When a dilute Sn solute in platinum monoboride (PtB) in R-3m, #166 is calculated with DFT (r2SCAN), the solution energy of Sn on the B site is 2.21 eV, the solution energy of Sn on the B site at saturation is 2.99 eV, the misfit volume of substitutional tin on the boron sublattice is 15.7 Å3 and the binding energy E_bind of the Sn–vacancy pair (Sn on the B sublattice) is 0.76 eV.